Calculated properties

crystal; symmetry; case; theory; result
CaMg3Ti4O12 (calcium magnesium titanium oxide); R3; temperature: 300; HSE06; lattice thermal conductivity along c at 300 K by the Boltzmann equation in HSE06 5.85 W/(m K)
Ta2V4O9 (tantalum vanadium oxide); Pbcn; -; r2SCAN+U with independent particles and r2SCAN+U's gap, at long wavelengths; "long-wave birefringence by independent particles 0.099; long-wave refractive index by independent particles 2.49"
As3BeGa4Na2Ni; R3m; spin-orbit: if heavy; phonons alone in r2SCAN, at 300 K; "phonon-limited resistivity at 300 K in r2SCAN, with any correction for spin-orbit coupling 28.24 μΩ cm; mean free path of electrons at 300 K in r2SCAN, with any correction for spin-orbit coupling 20.1 nm"
La3BiO4 (lanthanum bismuth oxide); P4/mmm; -; r2SCAN, from the optical spectrum; plasma energy of the free electrons 2.95 eV
B3Be2LaO8; P1; -; r2SCAN+rVV10; "density 4.58 g/cm³; energy above competing phases 44 meV/atom; cohesive energy 6.83 eV/atom"
AlN8Si2Ti4; R3m; -; r2SCAN, for the best-conducting or the mean polarisation; energy of the lowest plasmon for the best-conducting or the mean polarisation 1.90 eV
(2 0 -1) beta-sulfur trioxide surface; -; -; r2SCAN+rVV10; surface energy 0.13 J/m2
CN7OV9; P-6m2; spin-orbit: if heavy; r2SCAN; resistivity at 300 K of a square wire 8 nm wide in r2SCAN, with any correction for spin-orbit coupling 92.1 μΩ cm
Hf2AlN MAX phase; P63/mmc; spin-orbit: if heavy; the bands' velocities (r2SCAN, with PBEsol's spin-orbit correction); plasma energy in r2SCAN, with any correction for spin-orbit coupling 4.26 eV
Ta-Nb-Re compound Ta2NbRe2; I4/mmm; spin-orbit: if heavy; Ziman's formula (on r2SCAN's electron-phonon coupling, with PBEsol's spin-orbit correction); rise of the phonon-limited resistivity with temperature at 300 K in r2SCAN, with any correction for spin-orbit coupling 0.370 % per K
B20 osmium monosilicide; -; temperature: 600, bands: hse06, carriers: holes, doping: 19; AMSET without the carriers' screening of phonons (r2SCAN's bands fitted to HSE06's, without spin-orbit coupling); "mobility of holes at 600 K by AMSET 38 cm²/(V s); mobility of holes at 600 K by AMSET along the second-best axis 38 cm²/(V s); share of polar phonons in the pure crystal's scattering of holes at 600 K 90 %; rate at which polar phonons scatter holes in the pure crystal at 600 K 41.3 per ps; mobility with 10¹⁹ holes per cm³ at 600 K by AMSET 34 cm²/(V s); conductivity with 10¹⁹ holes per cm³ at 600 K by AMSET 54 S/cm"
BiCl2DyO2; Pmma; -; HSE06; volume 18.9 Å³/atom